{"compound": "Ca3YTiNb3O12", "space_group": "Pc, #7", "method": "r²SCAN", "volume [Å³/atom]": 12.0}